Formula & Symmetry & System & Functional & Theoretical band gap [eV] & observed \\
\hline
tetragonal tin hafnium zirconium oxide (Sn2HfZrO6) & No. 99 & - & HSE06@PBE & 2.20 & - \\
trigonal Hf3S4Se2 & No. 164 & 33% unlike-species pairs, P-3m1 ordering & r²SCAN+rVV10 & 0.82 & - \\
monoclinic scandium indium aluminum nitride (ScInAlN3) & No. 8 & 57% unlike-species pairs, Cm ordering & HSEsol & 2.86 & - \\
cubic Na3OCl & No. 221 & +1% biaxial strain parallel to (001) & HSE06 & 3.70 & - \\
AlN & P63/mmc & - & r2SCAN & 5.59 & AlN (phase not stated): band gap 6.2 eV (extrapolated to 0 K, Varshni fit) \\
tetragonal Ca2SnPBr3 & No. 123 & - & AM05 & 0.00 & - \\
matlockite-type BaFI & No. 129 & - & PBEsol & 3.77 & - \\
Ge4SSe2Te & Pm & +2.25% biaxial strain in the (001) plane & GW (G0W0 from PBE) & 1.17 & - \\
monoclinic Zn3SiGe2N6 & No. 12 & - & HSE06@PBE & 2.27 & - \\
monoclinic Zn8S7Se & No. 6 & - & PBE & 1.79 & - \\
B2 ZrPd & Pm-3m & - & WC & 0.00 & - \\
monoclinic titanium palladium silicide (Ti3PdSi4) & No. 6 & +2% (001) biaxial strain, out-of-plane dimension fixed & PBEsol & 0.00 & - \\